Computed values

## Y2PdGe2 in P4/mbm, (100) surface, 10.1 Å film
optB88-vdW results
density of states within about 0.2 eV of the Fermi level: 0.595 states/eV per atom